Simulation summary

When Al2GaN3 (Immm) (+1.6% strain applied along the [100] axis) is calculated with DFT-PBEsol, the strain energy per atom is 3.156 meV/atom and the axial stress under uniaxial loading (tensile positive) is 7.290 GPa.
We ran SevenNet-l3i5 (machine-learned potential) on FePt (R-3m) (+4.5% [0001]/[1-100] shear strain) and found that its strain energy per atom is 5.382 meV/atom and its shear stress component is 2.607 GPa.
We ran PET-OMAD-S+D3(BJ) (machine-learned potential) on 2H-SnS2 (P-3m1) (+1% biaxial strain in the (0001) plane) and found that its strain energy per atom is 1.899 meV/atom and its average of the two in-plane principal stresses (tension taken as positive) is 1.402 GPa.
When scheelite strontium tungstate (I41/a) (-4.5% (001) biaxial strain) is calculated with PET-OMAD-S (machine-learned potential), the strain energy per atom is 30.09 meV/atom and the average of the two in-plane principal stresses (tension taken as positive) is -7.919 GPa.
We ran WC on Al2AsP (P-4m2) (+3% [100]/[001] shear strain) and found that its strain energy per atom is 3.346 meV/atom and its shear stress component is 1.652 GPa.
We ran DFT-r2SCAN on AlCoMnNb (F-43m) (-1% (001) biaxial strain) and found that its strain energy per atom is 3.565 meV/atom and its average of the two in-plane principal stresses (tension taken as positive) is -4.473 GPa.
When HfNb3Si4 (Pm) ([100] axis strained by +2.4%, remaining dimensions unchanged) is calculated with PET-OMat-S (machine-learned potential), the strain energy per atom is 9.076 meV/atom and the axial stress under uniaxial loading (tensile positive) is 7.293 GPa.
We ran PET-OMAD-S (machine-learned potential) on TiW (Pm-3m) (+0.5% biaxial strain in the (001) plane) and found that its strain energy per atom is 0.303 meV/atom and its average of the two in-plane principal stresses (tension taken as positive) is 0.579 GPa.
When Ge5Si3 (Pmm2) (-0.75% (100) biaxial strain) is calculated with DFT-r2SCAN, the strain energy per atom is 1.625 meV/atom and the average of the two in-plane principal stresses (tension taken as positive) is -1.436 GPa.
We ran PET-OMAD-S (machine-learned potential) on ClHLi2O (Pnma) (+2.4% (001) biaxial strain) and found that its strain energy per atom is 1.743 meV/atom and its average of the two in-plane principal stresses (tension taken as positive) is 0.740 GPa.
When trigonal tellurium (P3121) (+1% strain applied along the [1-100] axis) is calculated with r2SCAN+D4, the strain energy per atom is 0.169 meV/atom and the axial stress under uniaxial loading (tensile positive) is 0.152 GPa.
We ran SevenNet-0 (machine-learned potential) on CRe2SiY (Cmcm) ([001] axis strained by +1.5%, remaining dimensions unchanged) and found that its strain energy per atom is 2.970 meV/atom and its axial stress under uniaxial loading (tensile positive) is 3.945 GPa.